compound, case, theory, remark, decadic logarithm of the rate coefficient in s⁻¹ for reaction out of the adsorbed state at 250 °C
amorphous SiO2 with 4.1 OH per nm², "reaction O-H* + HfCl4 → O-HfCl3* + HCl at a full inhibitor layer of butyltrihydroxysilane (bound by Si(nBu)(OH)3 + H* → SiC4H11O2* + H2O; 2.8 per nm²), 1.45 nm² cell, gas at 10 Pa", transition-state theory on HSE06-D3(BJ)//r2SCAN+rVV10, not checked against measurements; one patch of a glass that a learned potential made; the slab has a lower form; with estimated vibrations, 1.1